r2SCAN+rVV10//rev-vdW-DF2 gives CO* on N-precovered Mo(110), 10.7 N nm⁻² (A = 1.12 nm²) (remark: the same calculation in rev-vdW-DF2 missed its lab check on clean surfaces; the layer has a lower arrangement that the search missed) an adsorption energy ΔE_ads (exothermic negative) of -1.11 eV and a change in E_ads with respect to the pristine surface (positive = less strongly bound) of 1.05 eV.
rev-vdW-DF2//r2SCAN+rVV10 predicts that H2O adsorbed on GaN(10-10), with one OH on each top Ga and one H on each top N (coverage 1.01 per nm², intact) (remark: not checked against measurements) has an adsorbate binding energy Eb (more negative = stronger binding) of -0.61 eV.
rev-vdW-DF2 gives CF₃ on θ = 0.25 ML O (fcc hollows, 2×2) on Ir(111) (molecular adsorption, coverage 0.98 nm⁻²) (remark: not checked against measurements; a bond of the surface opens) an adsorbate binding energy Eb (more negative = stronger binding) of -2.39 eV.
RPA+rSE@PBEsol//r2SCAN+rVV10 predicts that EtSH adsorbed on amorphous Si3N4 with 4.3 NH2 and 4.3 NH per nm² (coverage 0.86 per nm², intact) (remark: not checked against measurements; one small patch, and a learned potential made the glass; the surface is metastable, as it has a lower form) has an adsorbate binding energy Eb (more negative = stronger binding) of -0.59 eV.
RPA@PBEsol//r2SCAN+rVV10 predicts that SiCl₄ adsorbed on a bare AlN(101̄0) slab (molecular adsorption, coverage 1.08 nm⁻²) (remark: not checked against measurements; at best metastable, as a reacted form is lower in r2SCAN+rVV10) has an adsorbate binding energy Eb (more negative = stronger binding) of -0.48 eV.
rev-vdW-DF2//r2SCAN+rVV10 gives pyridine adsorbed on bare α-Al2O3(0001) (molecular adsorption, coverage 0.73 nm⁻²) an adsorbate binding energy Eb (more negative = stronger binding) of -1.88 eV.
r2SCAN+rVV10 gives Zr(NEtMe)4 adsorbed on bare NiSi(010), in the setting Pnma, whose b is the shortest axis (molecular adsorption, coverage 0.44 nm⁻²) (remark: not checked against measurements; partly dissociated, with a bond stretched by over 18%; the thin slab distorts; the surface is metastable, as it has a lower form) an adsorbate binding energy Eb (more negative = stronger binding) of -3.59 eV.
rev-vdW-DF2//r2SCAN+rVV10 predicts that NH₂ adsorbed on Cl-terminated Si(100)-(2×1) with one Cl per dimer atom (molecular adsorption, coverage 0.85 nm⁻²) (remark: not checked against measurements; at best metastable, as a reacted form is lower in r2SCAN+rVV10; a bond of the surface opens) has an adsorbate binding energy Eb (more negative = stronger binding) of -1.80 eV.
RPA+rSE@PBEsol//r2SCAN+rVV10 gives AlMe3 adsorbed on Ge(100)-(2×1), with one OH and one H on each dimer, and every OH on the same side of the row (coverage 0.78 per nm², intact) (remark: not checked against measurements; counts from the monomer, though the vapour can be largely dimers; at best metastable, as a reacted form is lower in r2SCAN+rVV10) an adsorbate binding energy Eb (more negative = stronger binding) of -1.51 eV.
RPBE//rev-vdW-DF2 gives SiI2 adsorbed on Si-terminated IrSi(011) (axes b < a < c) (remark: the same calculation in rev-vdW-DF2 missed its lab check) an adsorption energy ΔE_ads (exothermic negative) of -2.35 eV and an E_f [HI(g)/SiH₄(g)/H₂(g) reference] of -2.38 eV.
RPBE//rev-vdW-DF2 predicts that CO₂ on N/Ti-terminated TiN(100) (remark: the same calculation in rev-vdW-DF2 missed its lab check) has an adsorption energy ΔE_ads (exothermic negative) of -0.04 eV and an E_f [H₂O(g)/CH₄(g)/H₂(g) reference] of 1.97 eV.
rev-vdW-DF2 gives Al(CH₃CH(CH₃)O)Cl₂ adsorbed on the aluminum-terminated (110) surface of γ-phase TiAl (remark: this method missed its lab check) an adsorption energy ΔE_ads (exothermic negative) of -2.61 eV and an energy of formation from Al(s), CH₄(g), H₂O(g), HCl(g) and H₂(g) of -3.30 eV.
optB88-vdW//rev-vdW-DF2 predicts that cyclo[CH(CH₂CH₃)CH₂CH₂CH₂CH₂]* on Co(0001) (remark: the same calculation in rev-vdW-DF2 missed its lab check) has an adsorption energy ΔE_ads (exothermic negative) of -0.85 eV and a formation energy with CH₄(g) and H₂(g) as reference states of 3.80 eV.
ωB97M-V//r2SCAN+rVV10 predicts that SiMe2(NMe2)2 adsorbed on α-cristobalite SiO2(101) with 4.9 Si-CH3 per nm² (coverage 0.61 per nm², intact) (remark: not checked against measurements) has an adsorbate binding energy Eb (more negative = stronger binding) of -0.58 eV.
rev-vdW-DF2 gives octamethylcyclotetrasiloxane adsorbed on bare Cu(111) (molecular adsorption, coverage 0.67 nm⁻²) (remark: the same calculation in r2SCAN+rVV10 missed its lab check) an adsorbate binding energy Eb (more negative = stronger binding) of -0.71 eV.
optB88-vdW//rev-vdW-DF2 gives CH₃CN adsorbate on CoSi₂(111), Si-terminated (remark: the same calculation in rev-vdW-DF2 missed its lab check) an adsorption energy ΔE_ads (exothermic negative) of -1.18 eV and an E_f [CH₄(g)/NH₃(g)/H₂(g) reference] of 2.12 eV.
RPBE//rev-vdW-DF2 predicts that aluminum with 3 CH₃CH(CH₂)CH₃ ligands on the Al/Ir-terminated IrAl(110) surface (remark: the same calculation in rev-vdW-DF2 missed its lab check) has an adsorption energy ΔE_ads (exothermic negative) of 0.44 eV and a formation energy relative to Al(s), CH₄(g) and H₂(g) of 10.09 eV.
rev-vdW-DF2 gives CH₃Cl on the Sc/Si-terminated ScSi(010) surface (c < a < b setting) (remark: this method missed its lab check; the program warned about an electronic state) an adsorption energy ΔE_ads (exothermic negative) of -0.62 eV and an E_f [CH₄(g)/HCl(g)/H₂(g) reference] of 0.23 eV.
ωB97M-V//r2SCAN+rVV10 gives adsorbed MoF₆ on fluorinated monoclinic-phase HfO₂(001) with a bridging F density of 7.6 nm⁻² (molecular adsorption, coverage 0.95 nm⁻²) (remark: not checked against measurements; partly dissociated, with a bond stretched by over 18%; one of several forms of this termination; the surface is metastable, as it has a lower form; at best metastable, as a reacted form is lower in r2SCAN+rVV10) an adsorbate binding energy Eb (more negative = stronger binding) of -1.69 eV.
RPBE predicts that N2H4 adsorbed on bare Ru(0001) (coverage 0.99 per nm², intact) (remark: the same calculation in r2SCAN+rVV10 missed its lab check) has an adsorbate binding energy Eb (more negative = stronger binding) of -0.84 eV.
optB88-vdW//rev-vdW-DF2 predicts that SiClF₃ adsorbate on NbSi₂(101̄2), Si-terminated (remark: the same calculation in rev-vdW-DF2 missed its lab check) has an adsorption energy ΔE_ads (exothermic negative) of -0.36 eV and a ΔEf [HF(g)/SiH₄(g)/HCl(g)/H₂(g) reference] of -5.18 eV.
rev-vdW-DF2//r2SCAN+rVV10 gives BuSH adsorbed on hydroxylated anatase TiO2(001), with 4.7 terminal OH per nm² (molecular adsorption, coverage 0.78 nm⁻²) (remark: not checked against measurements; the real surface's reconstruction is left out) an adsorbate binding energy Eb (more negative = stronger binding) of -0.72 eV.
rev-vdW-DF2 gives SiMe3(OMe) adsorbed on bare W(110) (molecular adsorption, coverage 0.88 nm⁻²) (remark: the same calculation in r2SCAN+rVV10 missed its lab check) an adsorbate binding energy Eb (more negative = stronger binding) of -0.84 eV.
r2SCAN+rVV10 predicts that InMe3 adsorbed on bare Ni(111) (coverage 1.20 per nm², intact) (remark: this method missed its lab check; at best metastable, as a reacted form is lower in r2SCAN+rVV10) has an adsorbate binding energy Eb (more negative = stronger binding) of -0.58 eV.